With r2SCAN, for the best-conducting or the mean polarisation, we obtain for tetragonal titanium trialuminide (I4/mmm) (remark: above a zero of ε1 at 0.92 eV that is too damped to count) an Epl of the lowest plasmon mode (best-conducting or average polarization) of 16.68 eV. With HSEsol, we obtain for delafossite CuLaO2 a calculated minimum direct energy gap of 3.91 eV, a crystal density of 5.52 g/cc and an energy above the convex hull of competing phases of -8 meV per atom. Calculations on the (001) facet of orthorhombic InCo2Sc (Pmma) with r²SCAN yield an electron work function of 4.30 eV. With r²SCAN, we obtain for Nd3WCr2B12 (Cmmm) (remark: 4f moments left out) a highest magnetic moment on any atom of 1.87 μB, a μ0M of 0.00 T, an absolute spin polarisation at the Fermi level of 0.00 % and a lowest energy among non-FM spin configurations, referenced to FM of -276 meV per magnetic atom. Calculations on tetragonal Al2Co4MnSc (P4/mmm) with GGA-PBEsol yield a crystal density of 6.77 g/cc, an energy above the convex hull of competing phases of 37 meV per atom and a Fermi-level density of states of 0.37 per eV per atom. Calculations on orthorhombic TiZr2N (Immm) with r²SCAN yield a defect-free London length λL calculated with r2SCAN, including the spin-orbit correction if any of 65 nm, a r2SCAN superconducting coherence length in the clean limit, including any spin-orbit correction of 2357 nm, a λ × mean-squared phonon energy of 260 meV² and an Allen-Dynes logarithmic average frequency ωln (r2SCAN, any SOC correction included) of 20.5 meV. With r²SCAN, we obtain for monoclinic Rh5TlS8 (C2/m) a compression modulus of 78 GPa. With r2SCAN+rVV10, we obtain for tetragonal Be3SiAs2Te2 (P-4m2) a compression modulus of 73 GPa. With AMSET without the carriers' screening of phonons (r2SCAN's bands fitted to HSE06's, with spin-orbit coupling), we obtain for AgGaTe2 (I-42d) (temperature: 600, bands: hse06, carriers: electrons, doping: 19) a ratio of POP to total scattering rate for electrons in the pristine crystal at T = 600 K of 90 %, an intrinsic electron–polar-phonon scattering rate at 600 K of 24.6 per ps, a σ (AMSET, ne = 10¹⁹ cm⁻³, T = 600 K) of 436 S/cm and a Seebeck coefficient calculated with AMSET at 600 K and an electron concentration of 10¹⁹ cm⁻³ of -126 uV/K. Calculations on Ga4Se3 (Pnnm) with HSE06 yield a calculated minimum direct energy gap of 0.82 eV and a calculated fundamental gap including spin–orbit effects of 0.80 eV. Calculations on monoclinic MoCa2O5 (C2) with Boltzmann equation in r2SCAN yield a wave-like tunneling fraction of the lattice thermal conductivity at room temperature from the Boltzmann transport equation with r2SCAN of 5.08 %, a ratio of maximum to minimum directional lattice thermal conductivity at room temperature from the Boltzmann transport equation with the r2SCAN functional of 1.69, a κ_lat along the lowest-conductivity axis (T = 300 K, BTE, r²SCAN) of 3.86 W/(m K), an average frequency-normalised phonon linewidth at room temperature (Boltzmann transport, r2SCAN) of 2.42 %, a BTE-calculated mean phonon thermal conductivity κph at room temperature using the r²SCAN functional of 4.93 W/(m K) and an average lattice thermal conductivity at room temperature for a grain size of 20 nm (r2SCAN) of 2.4 W/(m K). With phonons at Γ and the response to a field (r2SCAN), we obtain for anti-bixbyite magnesium nitride a static permittivity entered in the AMSET transport calculation of 9.7 and an effective energy of the polar optical phonons of 80 meV.